With r²SCAN+rVV10 with HSE06 band edges, we obtain for 1L-MoSeS/1L-MoTeS (remark: this method failed a lab check: barrier for holes) a hole barrier from MoTeS into MoSeS of 0.0770 eV.
With r²SCAN+rVV10 with HSE06 band edges, we obtain for 1L-MgBr2/1L-MoS2 (remark: this method failed a lab check: barrier for holes) a hole barrier from MoS2 into MgBr2 of 1.80 eV.
Calculations on PtSeS on PdS2 with r²SCAN+rVV10 with HSE06 band edges (remark: this method failed a lab check: barrier for holes) yield a hole barrier from PdS2 into PtSeS of 0.381 eV.
Calculations on WS2 on SnSb2Te4 with r²SCAN+rVV10 with HSE06 band edges (remark: this method failed a lab check: barrier for holes) yield a hole barrier from SnSb2Te4 into WS2 of 0.810 eV.
Calculations on 1L-MoSeTe/1L-WSeTe with r²SCAN+rVV10 with HSE06 band edges (remark: this method failed a lab check: barrier for holes) yield a hole barrier from WSeTe into MoSeTe of 0.295 eV.
With r²SCAN+rVV10 with HSE06 band edges, we obtain for 1L-SnSb2Te4/1L-In2Se3-oct (remark: unreliable, as it has next to no gap; this method failed a lab check: barrier for holes) a hole barrier from In2Se3-oct into SnSb2Te4 of -1.70 eV.
Calculations on 1L-WSeS/1L-PtSSe with r²SCAN+rVV10 with HSE06 band edges (remark: this method failed a lab check: barrier for holes) yield a hole barrier from PtSSe into WSeS of -0.121 eV.
Calculations on GaGeTe on SnSe with r²SCAN+rVV10 with HSE06 band edges (remark: this method failed a lab check: barrier for holes) yield a hole barrier from SnSe into GaGeTe of 0.675 eV.
Calculations on MgBr2 on CdI2 with r²SCAN+rVV10 with HSE06 band edges (remark: this method failed a lab check: barrier for holes) yield a hole barrier from CdI2 into MgBr2 of 1.39 eV.
Calculations on 1L-MoS2/1L-PtS2 with r²SCAN+rVV10 with HSE06 band edges (remark: this method failed a lab check: barrier for holes) yield a hole barrier from PtS2 into MoS2 of -0.645 eV.
Calculations on 1L-PdSe2/1L-WSSe with r²SCAN+rVV10 with HSE06 band edges (remark: this method failed a lab check: barrier for holes) yield a hole barrier from WSSe into PdSe2 of 0.706 eV.
With r²SCAN+rVV10 with HSE06 band edges, we obtain for 1L-CF/1L-HfS2 (remark: this method failed a lab check: barrier for holes) a hole barrier from HfS2 into CF of 2.11 eV.